Computed values

r2SCAN+rVV10 predicts that C15H12ClN3O5 (P21) has a minimum H–N interatomic distance of 1.01 Å, a minimum C–H interatomic distance of 1.08 Å, a minimum C–O interatomic distance of 1.22 Å, a minimum O–N interatomic distance of 1.23 Å, a minimum C–N interatomic distance of 1.34 Å and a first-neighbor distance r(C–C) of 1.37 Å.
DFT-r2SCAN gives Cs2MoC2O4S5 (Pna21) a minimum C–O interatomic distance of 1.23 Å, a minimum Mo–O interatomic distance of 1.69 Å, a minimum C–S interatomic distance of 1.72 Å, a first-neighbor distance r(S–S) of 2.06 Å and a minimum Cs–O interatomic distance of 3.08 Å.
DFT-r2SCAN predicts that CdGaAlS4 (I-4) has a minimum Al–S interatomic distance of 2.26 Å, a minimum Ga–S interatomic distance of 2.28 Å and a minimum Cd–S interatomic distance of 2.54 Å.
r2SCAN+rVV10 gives C₁₃H₈F₂O (C2/c) a minimum C–H interatomic distance of 1.08 Å, a minimum C–O interatomic distance of 1.23 Å, a minimum C–F interatomic distance of 1.35 Å and a first-neighbor distance r(C–C) of 1.38 Å.
DFT-r2SCAN predicts that Sr₂Zn₆Si₃ (P-62m) has a minimum Zn–Si interatomic distance of 2.46 Å and a minimum Sr–Si interatomic distance of 3.23 Å.
r2SCAN+rVV10 predicts that KRuCl₆ (R-3) has a minimum Ru–Cl interatomic distance of 2.30 Å and a minimum K–Cl interatomic distance of 3.32 Å.
r2SCAN+rVV10 gives Li₂LaBiSe₄ (P2/m) a minimum Li–Se interatomic distance of 2.82 Å, a minimum Bi–Se interatomic distance of 2.94 Å and a minimum La–Se interatomic distance of 2.98 Å.
r2SCAN+rVV10 predicts that K₂ThSnTe₄ (P2/m) has a minimum Th–Te interatomic distance of 3.11 Å, a minimum Sn–Te interatomic distance of 3.19 Å and a minimum K–Te interatomic distance of 3.48 Å.
DFT-r2SCAN predicts that Mg₅Pd₆Bi (Cmmm) has a minimum Mg–Pd interatomic distance of 2.71 Å and a minimum Pd–Bi interatomic distance of 2.84 Å.
DFT-r2SCAN gives Y₃NiAg (C2/m) a first-neighbor distance r(Ni–Ni) of 2.50 Å, a minimum Y–Ni interatomic distance of 2.68 Å and a first-neighbor distance r(Ag–Ag) of 2.77 Å.
r2SCAN+rVV10 gives Rb₃UNp₂S₆ (C2/m) a minimum U–S interatomic distance of 2.83 Å, a minimum Np–S interatomic distance of 2.84 Å and a minimum Rb–S interatomic distance of 3.32 Å.
DFT-r2SCAN predicts that Y₂MgNi (P4/mmm) has a minimum Y–Ni interatomic distance of 2.92 Å and a minimum Y–Mg interatomic distance of 3.38 Å.
DFT-r2SCAN predicts that Au3InSn (Pmmn) has a first-neighbor distance r(Au–Au) of 2.79 Å, a minimum Au–In interatomic distance of 2.79 Å and a minimum Au–Sn interatomic distance of 2.83 Å.
DFT-r2SCAN gives Sc6Mg5Tl (Cmmm) a minimum Sc–Mg interatomic distance of 3.05 Å and a minimum Sc–Tl interatomic distance of 3.10 Å.
DFT-r2SCAN predicts that FeNi₆Pt₁₂ (R-3) has a minimum Ni–Pt interatomic distance of 2.61 Å and a minimum Fe–Pt interatomic distance of 2.72 Å.
DFT-r2SCAN gives Ba₆Rh₅O₁₅ (R32) a minimum Rh–O interatomic distance of 1.99 Å and a minimum Ba–O interatomic distance of 2.61 Å.